First-principles data

[r2SCAN meta-GGA] a-InGaZnO4 (cooling rate 3 K/ps), O atom (bonded to 1 In, 2 Ga and 1 Zn; 2.54 Å from the defect) at an O vacancy holding two H (charge 0; as two H on metals; the missing O was bonded to 3 In and 1 Zn; nearest metals Zn at 1.9 Å, In at 2.2 Å, In at 2.2 Å, In at 2.3 Å and Ga at 3.1 Å) (remark: such values missed their lab check; a learned potential made the glass): quadrupole coupling C_Q of ¹⁷O = 2.97 MHz, field-gradient asymmetry η = 0.27